DFT results

We ran DFT-LDA on the (0001) surface of Ba2Ca7 (space group P-31m) (9.7 Å film) and found that its E_vac − E_F is 2.85 eV. We ran GGA-PBEsol on MgSnCoF6 (space group P312) (remark: without LO-TO splitting) and found that its ω_max(Γ) is 430 cm^-1. We ran r2SCAN meta-GGA on the (10-10) surface plane of trigonal Mg6Pt2Ag (space group P-3m1, no. 164) (15.9 Å thick layer) and found that its E_vac − E_F is 3.40 eV. We ran r²SCAN+D3(BJ) on I_{S} (site 1 of 3) in wurtzite-stannite Cu2ZnGeS4 (space group Pmn21, no. 31) (1 of 16 replaced) and found that its M_tot per cell is 0.987 μ_B and its largest atomic spin magnetic moment is 0.177 μ_B. We ran rVV10 on trigonal ordered NiSe0.5S1.5 (space group P-3m1, no. 164) and found that its lowest zone-center optical phonon frequency (negative if imaginary) is 125.6 cm^-1. When the (100) surface plane of tetragonal BaZnTiSe4 (space group P4/nbm, no. 125) (12.2 Å thick layer) is calculated with HISS, the E_vac − E_VBM is 6.67 eV. When Zr_{Ti} in orthorhombic AgMnTiS4 (space group Imma, no. 74) (1 of 4 replaced) is calculated with HSE06 hybrid DFT (remark: doubtful: it relaxed to a cell whose proportions differ from the given one's by over 8%), the mean density of states in a window of roughly ±0.4 eV centred on E_F is 0.053 states/eV per atom, the M_tot per cell is 0.000 μ_B and the largest atomic spin magnetic moment is 4.007 μ_B. We ran BEEF-vdW on a (11-20) film of TiRhGe (about 9 Å thick (on the ordered crystal's own axes)) and found that its mean density of states in a window of roughly ±0.2 eV centred on E_F is 0.837 states/eV per atom. We ran GGA-PBEsol on Zn substituting for Co (site 1 of 2) in C14 TaCo2 (space group P63/mmc) (1 in 24) and found that its energy of substitution is 0.43 eV. We ran r2SCAN meta-GGA on a (110)-oriented film of AuCu2Zn (film thickness ca. 9 Å, Miller indices {101} referred to the underlying tetragonal lattice) and found that its E_vac − E_F is 4.89 eV. We ran GGA-PBEsol on the (11-20) surface plane of trigonal K2SiH6 (space group P-3m1, no. 164) (10.6 Å thick layer) and found that its electron affinity is 2.34 eV. We ran HSE06 hybrid DFT on the (10-10) surface plane of hexagonal GdPt2In (space group P63/mmc, no. 194) (7.9 Å thick layer) and found that its calculated VBM–CBM gap is 0.00 eV.